| compound | symmetry | theory | computed energy band gap [eV] |
|---|---|---|---|
| barium osmium hydride Ba2OsH6 | Fm-3m, cubic | WC | 1.87 |